Computed values

| Crystal | Case | Theory | Remark | C 1s binding energy (referenced to the vacuum level of the adsorbate-free surface, calibrated to one measured line) [eV] |
|---|---|---|---|---|
| amorphous SiO2 with 4.1 OH per nm² | C atom (in a molecule with no bond to the surface; bonded to 3 H and C; one of 2 alike) of intact adsorbed 3-hexyne, coverage 0.69 per nm² | r2SCAN ΔSCF on r2SCAN+rVV10 geometries | its lab check passed, but had no case like this; one small patch, and a learned potential made the glass; the surface is metastable, as it has a lower form | 290.27 |